crystal & system & theory & remark & result \\
\hline
OH-terminated amorphous Al$_{2}$O$_{3}$ (7.2 OH nm⁻²) & MoO2Cl2 adsorbed on a full inhibitor layer of 1,3-diisopropylimidazol-2-ylidene (bound by IiPr → IiPr*; 0.9 per nm²), surface cell area 1.11 nm², p = 10 Pa & transition-state theory on HSE06-D3(BJ)//r2SCAN+rVV10 & not checked against measurements; one patch of a glass that a learned potential made; the slab has a lower form; with estimated vibrations & log10 of the equilibrium fractional coverage of the molecular (non-dissociated) precursor state at 400 °C, ignoring its reactions -0.1 \\
bare amorphous HfO2 & tetrakis(dimethylamido)hafnium adsorbed, 1.19 nm² cell, gas at 10 Pa & transition-state theory on optB88-vdW//r2SCAN+rVV10 & not checked against measurements; one patch of a glass that a learned potential made; the adsorbed molecule has a nearly broken bond & log10 of the equilibrium fractional coverage of the molecular (non-dissociated) precursor state at 250 °C, ignoring its reactions 0.0 \\
clean Mo(110) & Mo(CO)6 adsorbed on a full inhibitor layer of pivalic acid (bound by tBuCOOH → C5H9O* + O* + ½ H2; 2.6 per nm²), surface cell area 1.54 nm², p = 10 Pa & transition-state theory on optB88-vdW//r2SCAN+rVV10 & not checked against measurements; with estimated vibrations & log10 of the equilibrium fractional coverage of the molecular (non-dissociated) precursor state at 250 °C, ignoring its reactions -8.2 \\
clean W(110) & tricarbonyl(cycloheptatriene)molybdenum adsorbed on a full inhibitor layer of 3-hexyne (bound by hexyne → C6H9* + ½ H2; 3.4 per nm²), less one molecule per cell,, surface cell area 1.48 nm², p = 10 Pa & transition-state theory on r2SCAN+rVV10 & not checked against measurements; it binds more strongly between the inhibitors; with estimated vibrations & log10 of the equilibrium fractional coverage of the molecular (non-dissociated) precursor state at 250 °C, ignoring its reactions -8.4 \\